First-principles data

1. Pb3C2Ge (11-20) surface [P3m1, #156], 4.0 Å film: DFT (PBE) electron affinity 4.14 eV